First-principles data

r2SCAN meta-GGA gives Fe4NiPt5Cu2 (space group I4/mmm) (remark: doubtful: it includes the strain energy of another functional's geometry) an energy of mixing from Fe2Ni3Cu and Fe2Pt3Cu in the P4/mmm structure of 1.446 meV/atom. optB88-vdW gives a neutral vacancy on the tellurium sublattice (VTe) (site 1 of 2) in CaMo6Te6 (space group P-6) (supercell size: 26 atoms, reference: pure elements) (remark: doubtful: it includes the strain energy of another functional's geometry) a formation energy of 2.4 eV.